Computed values

With PBEsol+D3(BJ), we obtain for Ca2NBr (R-3m) a calculated largest spacing between adjacent energy levels near the Fermi level of 2.352 eV and a calculated gap between the highest occupied and lowest unoccupied levels of 2.352 eV.

Calculations on a neutral Pb interstitial in PbSn3S4 (Pm) (32-atom cell, from the pure elements) with r²SCAN+rVV10 yield a formation energy of 3.0 eV.

With GGA-PBEsol, we obtain for Mn2Co2Ni5 (C2/m) a R at 589 nm of 68.00 %, a RI at 589 nm of 3.086, a RI at 193 nm of 1.053 and an extinction coefficient at 193 nm of 1.771.

Calculations on Tl2MoO4 (C2) with HSE yield a calculated largest spacing between adjacent energy levels near the Fermi level of 4.457 eV and a calculated gap between the highest occupied and lowest unoccupied levels of 4.457 eV.

Calculations on P_C (next to 1 Si, 2 Ti and 1 W) in WTi2SiC4 (Pm) (1-in-16 replacement) with SCAN+rVV10 yield a mean density of states in a window of roughly ±0.4 eV centred on EF of 0.324 states/eV per atom.

With GGA-PBEsol, we obtain for Cs2SrMnBr6 (P-3m1) a softest optical mode frequency at q = 0 (negative if unstable) of 20.21 cm⁻¹.

With GGA-PBEsol, we obtain for CrRh7 (Fm-3m) a mean density of states in a window of roughly ±0.4 eV centred on EF of 1.147 states/eV per atom, a spin polarisation of the electronic states near the Fermi level of 15.33 % and a maximum atom-resolved spin moment of 2.175 Bohr magnetons.

With PET-OMat-S (machine-learned potential), we obtain for a Ta11W(010) slab (Cmmm) (13.9 Å thick) a surface energy γ of 2.2 J/m2.